First-principles data

crystal, system, method, remark, Arrhenius activation energy of the reaction from the adsorbed state (250 °C) [eV], log10 of the rate constant of the reaction from the adsorbed state in s⁻¹ (250 °C), log10 of the reverse rate constant in s⁻¹ (250 °C), log10 of the reaction probability per collision (250 °C)
amorphous SiO2 with 4.1 OH/nm², "reaction O-H* + Hf(NMe2)4 → O-Hf(NMe2)3* + HNMe2 (Hf(NMe2)4 = tetrakis(dimethylamido)hafnium) at a full inhibitor layer of butanoic acid (bound by nPrCOOH + OH* → C4H7O2* + H2O; 3.4 per nm²), cell footprint 1.45 nm², gas pressure set to 10 Pa", transition-state theory on rev-vdW-DF2//r²SCAN+rVV10, not checked against measurements; an unconfirmed saddle; one patch of a glass that a learned potential made; the slab has a lower form; with estimated vibrations, 1.41, -3.5, 4.3, -16.5